Calculated properties

With DFT (r2SCAN), we obtain for the phosphorus-phosphorus pair (P_Si–P_Si) in β-Si3N4 (charge -2, C1 symmetry, local vibrational mode: the highest of 4 found about its light atoms, mainly a stretch of N-P) (remark: further local modes may be missing) a harmonic wavenumber of 1295 cm-1 and a harmonic wavenumber (¹⁵N in place of ¹⁴N at an N 1.53 Å from the defect's P) of 1262 cm-1. Calculations on the band of the Si-Si stretch of Si bonded to three C and Si (mixed with the motion of the slab's own bonds; one mode per cell) at the reacting site after the step Si-H* + SiMe3(NMe2) → Si-SiMe3* + HNMe2 on H-terminated Si(100)-(2×1) (one H per dimer atom) (1.2 nm² cell) with rev-vdW-DF2 (remark: the product may have lower forms; less sure, as it couples to atoms that were held) yield a harmonic wavenumber of 425 cm-1. Calculations on the band of the O-H stretch of weakly hydrogen-bonded OH bonded to Si (one mode per cell) at the reacting site before the step O-H* + SiH2I2 → O-SiH2I* + HI on (101) surface of α-cristobalite SiO2 with 4.9 Q³ silanols/nm² (1.6 nm² cell) with DFT-PBEsol (remark: such values missed their lab check in r2SCAN+rVV10) yield a harmonic wavenumber of 3493 cm-1. With HSE06 at r2SCAN's lattice, we obtain for the silicon-calcium pair (Si_Hf–Ca_Hf) in monoclinic HfO2 (charge -2, C1 symmetry, local vibrational mode: the 2nd highest of 2) (remark: its lab check passed, but had no case like this; the structure may be metastable in r2SCAN) a harmonic wavenumber of 878 cm-1. Calculations on the band of the bend of OH bonded to two Al (the highest in wavenumber of 4 such; one mode per cell) at the reacting site before the step O-H* + SiMe3Cl → O-SiMe3* + HCl on (0001)-oriented α-Al2O3 with a hydroxylated surface (15.3 bridging OH sites/nm²) (1.4 nm² cell) with HSE06-D3(BJ) (remark: such values missed their lab check in r2SCAN+rVV10) yield a harmonic wavenumber of 977 cm-1. With DFT-PBEsol, we obtain for the band of the antisymmetric C-H stretch of CH3 bonded to Si (6 modes per cell) at the reacting site after the step Ge-H* + SiMe3(NMe2) → Ge-SiMe3* + HNMe2 on H-terminated Ge(100)-(2×1) (one H per dimer atom) (1.3 nm² cell) (remark: the product may have lower forms) a harmonic wavenumber (intensity-weighted mean) of 3030 cm-1. With PBEsol at r2SCAN's lattice, we obtain for the hydrogen-aluminum pair (H_i–Al_Si) in 4H-SiC (4H polytype, charge 0, Cs symmetry, local vibrational mode: the highest of 4, mainly a stretch of C-H) (remark: rough, as the stretch pulls hard on its neighbours) a harmonic wavenumber of 2663 cm-1.